Q: What does HSE06 on r²SCAN+rVV10 geometries give for Pca2₁ Hf0.5Zr0.5O2 with 6.25% Ti on the cation sites (ε = 0% (biaxial), (111) film, Hf15Zr15Ti2O64 SQS supercell, uniform P reversal, oxygen moving across the cation planes via a Pbcm structure)?
A: The calculated band gap (at the transition state) is 4.72 eV.

Task: estimate the B2GP-PLYP-D3(BJ)//ωB97X-D3(BJ) result for the electron-induced dipolar dissociation of gaseous MoOF4 into F⁻ and MoOF3⁺ (remark: not checked against measurements).
Answer: thermochemical threshold energy at 0 K 10.04 eV

Q: What does transition-state theory on optB88-vdW//r²SCAN+rVV10 give for the reaction Ru(tmm)(CO)3 → Ru(tmm)(CO)2* + CO* (Ru(tmm)(CO)3 = tricarbonyl(trimethylenemethane)ruthenium) at a full inhibitor layer of benzotriazole (bound by benzotriazole → C6H4N3* + ½ H2; 5.0 per nm²) on clean (100) surface of TiN (supercell area 1.78 nm², p_gas = 10 Pa) (remark: not checked against measurements; a surface atom is drawn up, over an unknown barrier; from a constrained structure, not a true saddle; its electronic state is in doubt; the final products' energy is unknown; with estimated vibrations)?
A: The log10 of the net rate per site in s⁻¹, ignoring competing reactions (150 °C) is -70.2, the log10 of the net rate per site in s⁻¹, ignoring competing reactions (250 °C) is -57.3 and the log10 of the net rate per site in s⁻¹, ignoring competing reactions (350 °C) is -48.4.

Q: What does r²SCAN+rVV10 give for the etch step (*Si)2(*SiH)Si(NH2) + HF(g) → (*Si)2SiF(NH2) + *SiH2 (HF breaking the Si-Si dimer bond) on (100)-oriented silicon (2×1 surface, 1 NH2 + 1 H on each dimer, all NH2 on one side of the dimer row) (in-plane cell area of 1.18 nm²) (remark: not checked against measurements)?
A: The adsorption energy before reaction (negative if bound) is -0.80 eV and the reaction energy (from the separated reactants to the product) is -1.57 eV.

Task: estimate the r²SCAN+rVV10 result for AlMe2Cl adsorbed on hydroxylated tetragonal SrTiO3(001), SrO-ended, with 3.3 OH that bridge two Sr and 3.3 lattice OH per nm² (molecular adsorption, coverage 0.83 nm⁻²) (remark: not checked against measurements; partly dissociated, with a bond stretched by over 18%; the real surface's reconstruction is left out; counts from the monomer, though the vapour can be largely dimers; the surface is metastable, as it has a lower form).
Answer: adsorption energy (negative if bound) -3.21 eV

Q: What does ωB97M-V//r²SCAN+rVV10 give for the etch reaction MgF2(s) + 2 PMe3(g) → MgF2(PMe3)2(g) of solid MgF2 (space group P42/mnm) (remark: only r2SCAN+rVV10 has a lab check's verdict)?
A: The overall reaction energy per atom removed is 2.38 eV.

Task: estimate the transition-state theory on r²SCAN+rVV10 result for the reaction N2H4 → NHNH2* + H* (dissociative adsorption) on unpassivated Ir(111) surface (surface supercell of 1.02 nm²) (remark: this method missed its lab check on barriers).
Answer: log10 of the rate constant of crossing the barrier in s⁻¹ (from the adsorbed state, 100 °C) 4.9, log10 of the rate constant of crossing the barrier in s⁻¹ (from the adsorbed state, 200 °C) 6.5, log10 of the rate constant of crossing the barrier in s⁻¹ (from the adsorbed state, 300 °C) 7.6 and log10 of the rate constant of crossing the barrier in s⁻¹ (from the adsorbed state, 400 °C) 8.4

Q: What does PBE0-D3(BJ)//ωB97X-D3(BJ) give for dissociative electron attachment to gas-phase RuCl(NH2) producing RuCl⁻ and NH2 (remark: not checked against measurements)?
A: The thermochemical threshold energy at 0 K is 1.73 eV.

Task: estimate the CCSD(T)//ωB97X-D3(BJ) result for the gas-phase dissociative electron attachment e⁻ + TaCl3Br → TaCl2Br⁻ + Cl (remark: not checked against measurements).
Answer: thermochemical threshold energy at 0 K 2.88 eV

Task: estimate the HSE06-D3(BJ)//r²SCAN+rVV10 result for the reaction O-H* + Hf(NEtMe)4 → O-Hf(NEtMe)3* + HNEtMe (Hf(NEtMe)4 = tetrakis(ethylmethylamido)hafnium) at a full inhibitor layer of acetic acid (bound by AcOH + OH* → C2H3O2* + H2O; 6.7 per nm²), less one molecule per cell, on amorphous HfO2 with 6.7 OH per nm² (1.19 nm² cell) (remark: not checked against measurements; a surface atom is drawn up, over an unknown barrier; crowded by its periodic images; from a constrained structure, not a true saddle; one patch of a glass that a learned potential made; the true top may be higher).
Answer: activation barrier (from the adsorbed state) 1.04 eV

Q: What does CCSD(T)//ωB97X-D3(BJ) give for the gas-phase dissociative ionization e⁻ + HCOOMe → CH2OCHO + H⁺ + 2 e⁻ (parent molecule: methyl formate)?
A: The thermochemical threshold energy at 0 K is 17.83 eV.

Task: estimate the HSE06 on r²SCAN geometries result for a Zn atom (bonded to 3 O; to 4 O without the defect; 2.62 Å from the defect) at an O vacancy holding one H (charge -1; as H on metal; the missing O was bonded to 1 Ga and 2 Zn; nearest metals Ga at 1.8 Å, Zn at 2.0 Å, Zn at 2.6 Å, Zn at 3.2 Å and Zn at 3.7 Å) in amorphous multicomponent oxide with In, Ga and Zn cations in a mole ratio of 1:1:2 (remark: such values missed their lab check; a learned potential made the glass; it may ionize in a larger cell; metals trap two of the electrons, and in HSE06 such forms are almost never as stable as charge +1; includes a lasting rearrangement of the glass).
Answer: quadrupole coupling C_Q of ⁶⁷Zn 48.8 MHz

Q: What does rev-vdW-DF2 give for Ir(cod) adsorbed on Si-terminated IrSi(011) (axes b < a < c) (cod: 1,5-cyclooctadiene)?
A: The net Bader charge on the adsorbate is -0.18 e, the work function change on adsorption (one adsorbate per 1.57 nm²) is -0.71 eV and the highest harmonic wavenumber of the adsorbate is 3027 cm-1.

Task: estimate the r²SCAN+rVV10 on rescaled rev-vdW-DF2 geometries result for a substitutional Si impurity at a lattice site 4.6 Å beneath the (110) surface of Nb (remark: the same calculation in rev-vdW-DF2 missed its lab check on pure metals).
Answer: substitution energy (Si taken from solid Si, Nb returned to solid Nb) -1.25 eV

Task: estimate the r²SCAN+rVV10 result for wurtzite AlN with Mg on 16.7% of the cation sites and Ta on 8.33% of the cation sites ((0001) film at 0% biaxial strain, one quasi-random Al36Mg8Ta4N48 cell) (remark: not checked against measurements).
Answer: lattice constant a 3.180 Å and lattice constant c 5.024 Å

Task: estimate the r²SCAN + transition-state theory with r²SCAN vibrations result for Ti5Si3 (space group P63/mcm) (0.2 at.% excess Ti) (remark: this method missed its lab check on diffusion in compounds; uses lower magnetic states in which it wasn't relaxed; a lower path may exist).
Answer: Arrhenius activation energy at 300 °C of the net-transport (not tracer) diffusivity of Ti (along c) 2.74 eV, log10 of the net-transport (not tracer) diffusivity of Ti in cm²/s at 100 °C (along c) -38.4, log10 of the net-transport (not tracer) diffusivity of Ti in cm²/s at 300 °C (along c) -25.5, log10 of the net-transport (not tracer) diffusivity of Ti in cm²/s at 400 °C (along c) -21.9, prefactor of the net-transport (not tracer) diffusivity of Ti (along c) 0.04 cm²/s and activation volume of the net-transport (not tracer) diffusivity of Ti (along c) -0.10 atomic volumes

Q: What does r²SCAN+rVV10 give for a free-standing (100) film of 4 cation layers cut from polar orthorhombic (Pca21) ZrO2 (polar axis c, with 2 H2O taken up on each face per 26 Å² cell) (remark: not checked against measurements)?
A: The mean bond length of H2O bound to 1 cation (at the surface) is 2.35 Å and the mean Bader charge of H2O bound to 1 cation (at the surface) is 0.01 e.

Task: estimate the scalar-relativistic MP2 result for an isolated O⁰–Kr⁰ atom pair (lowest state found, referenced to the free atoms) (remark: not checked against measurements).
Answer: interaction energy (0.15 Å apart) 9610.5 eV, interaction energy (0.2 Å apart) 5567.5 eV, interaction energy (0.25 Å apart) 3595.5 eV, interaction energy (0.3 Å apart) 2384.1 eV, interaction energy (0.35 Å apart) 1625.1 eV and interaction energy (0.4 Å apart) 1141.9 eV

Task: estimate the transition-state theory on CCSD(T)//PBE0-D3(BJ) result for the gas-phase reaction TeBr2 + NH3 → TeBr(NH2) + HBr (remark: not checked against measurements; the barrier from the reactants' complex may be much higher).
Answer: log10 of the rate per molecule in s⁻¹ under 100 Pa of the co-reactant (200 °C) -10.1, log10 of the rate per molecule in s⁻¹ under 100 Pa of the co-reactant (300 °C) -7.9 and log10 of the rate per molecule in s⁻¹ under 100 Pa of the co-reactant (400 °C) -6.4

Task: estimate the B2GP-PLYP-D3(BJ)//ωB97X-D3(BJ) result for gaseous VCl3(NMe2)⁻ (triplet, anion of: trichloro(dimethylamido)vanadium) (remark: the singlet is spin-contaminated, so the true gap is probably about twice this).
Answer: electronic energy of the singlet relative to the triplet 0.58 eV

Q: What does PBE0-D3(BJ)/SMD//B3LYP-D4 with no outer waters give for [Fe(H2O)6]³⁺(aq) + H3SiO4⁻(aq) ⇌ [Fe(H3SiO4)(H2O)5]²⁺(aq) + H2O (ligand, in any protonation state: silicate) (remark: the same calculation in ωB97M-V/SMD missed its lab check; the method's mean absolute error on like measurements is 8.8 log units)?
A: The log10 of the binding constant at 25 °C is 24.2.

Task: estimate the DFT (r2SCAN) result for vacancy-assisted Rh migration in nickel monoaluminide (space group Pm-3m, No. 221) (substitutional on the Al site, paired with V_Al) (remark: this method missed its lab check; a lower, disordered structure isn't counted; an upper bound).
Answer: activation energy of diffusion at a fixed vacancy concentration 2.03 eV

Q: What does PBE0-D3(BJ)//ωB97X-D3(BJ) give for dissociative electron ionisation of an isolated MoCl5 molecule giving neutral MoCl4, Cl⁺ and 2 outgoing electrons (remark: not checked against measurements)?
A: The thermochemical threshold energy at 0 K is 14.83 eV.

Q: What does rev-vdW-DF2 give for the (10-10) surface plane of intermetallic Ni2Al3 (space group P-3m1, No. 164) (outer planes as cut: Al/AlNi/AlNi/Al at depths of 0.0/1.2/2.3/3.5 Å, axes: 4.0 × 4.0 × 4.9 Å) (remark: not checked against measurements)?
A: The work function is 4.10 eV.

Q: What does HSE06 on r²SCAN geometries give for an O atom (bonded to 2 In and 2 Zn; 2.63 Å from the defect) at an O vacancy holding one H (charge -1; as H on metal; the missing O was bonded to 3 In and 1 Ga; nearest metals Ga at 1.6 Å, In at 2.2 Å, In at 2.4 Å, In at 2.5 Å and Ga at 3.4 Å) in amorphous multicomponent oxide with In, Ga and Zn cations in a mole ratio of 2:1:2 (remark: such values missed their lab check; a learned potential made the glass; it may ionize in a larger cell; metals trap two of the electrons, and in HSE06 such forms are almost never as stable as charge +1; includes a lasting rearrangement of the glass)?
A: The quadrupole coupling C_Q of ¹⁷O is -1.83 MHz.

Task: estimate the RPBE//PBE0-D3(BJ) result for the gas-phase reaction Al(MeCp)(CH3)2 → Al(MeCp)(CH3) + CH3 (remark: not checked against measurements).
Answer: reaction enthalpy at 298 K 273.6 kJ/mol

Q: What does rev-vdW-DF2//r²SCAN+rVV10 give for the reaction H(surface) + HI(g) → I(surface) + H2(g) on Si0.5Ge0.5(100)-(2×1), with one H on each dimer atom, after replacing 4.9 H per nm² by I (1.23 nm² cell) (remark: r2SCAN+rVV10 missed its lab check on metals; one random arrangement of the alloy)?
A: The mean reaction energy (from zero up to this coverage) is -0.94 eV and the mean reaction energy (from 3.3 per nm² up to this coverage) is -0.79 eV.

Task: estimate the r²SCAN-D4/SMD//B3LYP-D4 result for the aqueous cleavage of the As-O bond of As(OH)2-OAs(OH)2 (a cluster model of the native oxide of a III-V compound of As) by H3PO4 (adduct-free direct pathway, 1 M etchant, 3 added explicit waters) (remark: this method missed its lab check; the change with temperature is unreliable).
Answer: log10 of the Eyring rate per bond in s⁻¹ (80 °C, 1 mol/L of etchant) 3.7 and log10 of the Eyring rate per bond in s⁻¹ (160 °C, 1 mol/L of etchant) 3.8

Q: What does HSE06 on r²SCAN geometries give for an O atom (bonded to 2 In and 1 Ga; 3.27 Å from the defect) at interstitial H (charge +1; as a hydroxyl; nearest metals Zn at 2.4 Å, Zn at 2.6 Å, In at 2.7 Å, Ga at 3.0 Å and In at 3.0 Å) in amorphous InGaZnO4 (cooled at 270 K/ps) (remark: such values missed their lab check; a learned potential made the glass; includes a lasting rearrangement of the glass)?
A: The quadrupole coupling C_Q of ¹⁷O is 4.72 MHz.

Task: estimate the DFT (r2SCAN) result for interstitial O in amorphous In-Zn-O with an In/Zn atomic ratio of 2/1 (local structure when q = 0: peroxide unit, one O bound to Zn/In/In at 2.08/2.18/2.44 Å, the other to In/In at 2.26/2.27 Å) (remark: a learned potential made the glass; not checked against measurements, and a related check on crystals missed; one site in one model; includes a lasting rearrangement of the glass).
Answer: transition level above valence band (0/-2) 0.26 eV

Task: estimate the RPBE on r²SCAN geometries result for Au on N's site in Ti2N (space group P42/mnm) (rich limits set by the pure elements or spontaneous vacancies, ignoring other compounds) (remark: not checked against measurements).
Answer: solution energy (Ti-rich, Au from bulk Au) 3.76 eV and solution energy (N-rich, Au from bulk Au) 7.31 eV

Task: estimate the transition-state theory on r²SCAN+rVV10 result for the reaction Mo(PhEt)2 → Mo(PhEt)* + PhEt* (Mo(PhEt)2 = bis(ethylbenzene)molybdenum) at a full inhibitor layer of 3-hexyne (bound by hexyne → C6H9* + ½ H2; 3.3 per nm²) on clean (110) facet of Mo (supercell area 1.54 nm², p_gas = 10 Pa) (remark: not checked against measurements; a structure isn't fully relaxed; a surface atom is drawn up, over an unknown barrier; from a constrained structure, not a true saddle; its electronic state is in doubt; the final products' energy is unknown; the inhibitors move aside, over an unknown barrier; with estimated vibrations).
Answer: log10 of the net rate per site in s⁻¹, ignoring competing reactions (150 °C) -94.0, log10 of the net rate per site in s⁻¹, ignoring competing reactions (250 °C) -76.2 and log10 of the net rate per site in s⁻¹, ignoring competing reactions (350 °C) -64.1